Simulation summary

## V2Ni (Fmmm), +2% biaxial strain in the (010) plane
PET-OMat-S (machine-learned potential) results
softest optical mode frequency at q = 0 (negative if unstable): 133.4 cm-1

## tetragonal LiMg2AlSe4 (I-4)
optB88-vdW results
remark: without LO-TO splitting
highest phonon wavenumber at q = 0 (without LO–TO splitting): 384 cm-1

## trigonal Zn3SeTe2 (P3m1)
OFR2 results
V/N: 26 A^3/atom

## orthorhombic TiMo5IrAg (Pmm2)
HSE03 results
N(E) within ~0.2 eV of EF: 0.864 states/eV per atom